Simulation summary

r2SCAN+rVV10 predicts that WCl₅ on the fluorinated anatase TiO₂(101) surface, terminal F 5.2 nm⁻², bridging F 5.2 nm⁻² (0.86 intact molecules per nm²) (remark: the gap nearly closes, so it's sensitive to the cell and method) has a shortest bond from adsorbate W to surface F of 2.10 Å and a largest change in W-Cl bond length on adsorption of 0.045 Å.